Formula, Symmetry, Case, Functional, Remark, Result, experimental value
HfBiZn intermetallic, P4/mmm, "(1 1 0)-oriented surface, 9.1 Å film", r2SCAN, "doubtful: the cells may differ in a second way, such as a distortion that only some of them made, so their differences needn't come from the stated change", WF 4.24 eV, -
CrOCl, Pmmn, "2D sheet, 3 layers", rVV10, -, average electron effective mass 1.10 m0, -
TiMoTe4, P-6m2, "V substituting for Mo, 1 in 4", LDA, -, density of states within about 0.4 eV of the Fermi energy 0.576 states/eV per atom, -
W₅Mo intermetallic, Cmmm, "(0 1 0)-oriented surface, 9.0 Å film", PBE, -, specific surface energy 3.19 J/m2, -
chromium titanium nitride (CrTiN₂), P4/mmm, "O substitutional on N (ON) (next to 2 Cr and 4 Ti), 1 in 16", PBE, -, length of lattice vector a 2.980 Å; cell parameter along the c axis 4.185 Å; avg. dopant–NN distance (6 neighbors) 2.188 Å; per-atom volume change ΔV/V0 0.378 %, -
Al₂PSb, P3m1, -, LAK, -, theoretical bandgap energy 0.99 eV, -
lithium bismuth oxide (LiBiO₃), R3̄c, "(112̄0)-oriented surface, 10.8 Å film", MACE-MPA-0 (machine-learned potential), -, specific surface energy 0.82 J/m2, -
rock-salt KI(0 0 1), -, 17.5 Å film, SCAN, -, electron affinity (EA) 1.27 eV, KI (Fm-3m): electron affinity 1.1 eV
CaCd₃C₄O₁₂, P1̄, -, MACE-MPA-0 (machine-learned potential), -, elastic Debye temperature θD 371.0 K, -
TaTiSi2, Pmc21, "(010) surface, 5.0 Å film", PET-OMat-S (machine-learned potential), -, specific surface energy 2.42 J/m2, -
hcp Al(101̄0), P6₃/mmc, 7.4 Å film, revPBE, -, WF 4.15 eV, "Al (α-Al, fcc, Fm-3m): work function 4.28 eV"
tin oxide (SnO₂), P3₁21, "(0001)-oriented surface, 8.3 Å film", PBE, -, theoretical bandgap energy 1.87 eV, SnO2 (P42/mnm): band gap 3.6 eV (n-type)